TaNbSe2Te2 (P-6m2) | DFT (LDA) (remark: doubtful) | density of states within about 0.4 eV of the Fermi level 0.803 states/eV per atom
orthorhombic CsLaZnTe3 (#63), Al_{Zn}, x_Al = 16.7% | PBE+D3(BJ) | calculated widest gap near the Fermi level 1.437 eV | calculated gap between filled and empty levels 0.000 eV [experimental value: undoped CsLaZnTe3 (orthorhombic, Cmcm): band gap = 2.12 eV (approximate)]